First-principles data

Compound	Symmetry	Theory	Energy of mixing from GaN and BN in the F-43m structure [meV/atom]
Ga3BN4	P-43m, No. 215	PBEsol+D3	196.7